{"compound": "BaSrTe4O12", "space_group": "Amm2, no. 38", "method": "r2SCAN", "mean Sr–neighbor distance (10 nearest neighbors) [Å]": 2.920}